First-principles data

Within HSE06 hybrid DFT, a tin dopant on an indium site in B2 In1 O6 Sr1 (space group R-3, #148) (site fraction 1/4) is found to have a substitution energy of -2.75 eV.
A neutral yttrium vacancy (next to 3 Sb and 3 Te) in As1 Sb2 Te3 Y6 (space group P-1, #2) (36-atom simulation cell, with respect to the elemental phases) was studied in HSE06 hybrid DFT (remark: doubtful: it includes the strain energy of another functional's geometry), where its formation energy equals 1.94 eV.
Within TM, a (1 0 0) slab of Al3 As3 In2 P2 (space group C2, #5) (18.2 Å slab) is found to have an electron affinity of 3.42 eV.
A (0 0 1) slab of C1 Si1 Ti3 (space group Pnma, #62) (11.8 Å slab) was studied in HSE06 hybrid DFT, where its density of states within about 0.2 eV of the Fermi level equals 0.531 states/eV per atom.
A nickel dopant on a zinc site in chalcopyrite ZnSnP2 (site fraction 1/8) was studied in HSE06 hybrid DFT (remark: doubtful: a hybrid seldom loses a moment, so this one has probably kept a false state from its start), where its calculated widest gap near the Fermi level equals 1.034 eV, its calculated gap between filled and empty levels equals 0.000 eV, its net spin moment of the cell equals 0.000 μB and its largest spin moment on one atom equals 0.001 μB. As measured, undoped ZnSnP2 (chalcopyrite, I-42d) has a band gap of 1.45 eV.
Within SCAN+rVV10, Pd1 Ru3 Ti8 (space group P4/mmm, #123) is found to have a density of states within about 0.4 eV of the Fermi level of 0.883 states/eV per atom.
Within DFT-LDA, a two-dimensional structure of ordered WSe1.5Te0.5 (space group P2/m, #10) (1L nanosheet) (remark: doubtful) is found to have an ionization potential of 5.47 eV.
An arsenic dopant on a sulfur site in Cu3 S4 Sb1 (space group P-43m, #215) (12.5% As doping) was studied in DFT (PBEsol), where its density of states within about 0.4 eV of the Fermi level equals 0.409 states/eV per atom.